When Al2CaSe3S in Ccc2 is calculated with HISS (remark: doubtful: it includes the strain energy of another functional's geometry), the mixing energy relative to CaAl2Se4 and CaAl2S4 in the Cccm structure is 8.085 meV atom⁻¹.